crystal, symmetry, system, theory, remark, calculated bandgap energy [eV]
InTiO2, C2/m, -, DFT-PBEsol, -, 0.00
Fe2PdAl2B2(1 0 0) surface, Cmmm, film thickness 4.3 Å, PBEsol+DMFT, -, 0.00
ZnInAsSe, R3m, -, DFT-PBEsol, doubtful: the gap is so narrow that the bands may be crossed or inverted, 0.06
Bi2SeO6(1 1 0) surface, Ccce, film thickness 5.3 Å, HISS+SOC, -, 4.59
NbW2Mo4(1 0 0) surface, Fmmm, film thickness 4.7 Å, DFT (r2SCAN), -, 0.00
Hf2ZrNi4Si4, Immm, -, hybrid DFT (HSE06), -, 0.00
TiNbCAs(11-20) surface, P-6m2, film thickness 8.1 Å, rMS-RPBEl, -, 0.00
BaCu2HfSe4(0 0 1) surface, I222, film thickness 8.5 Å, DFT-PBEsol, -, 1.72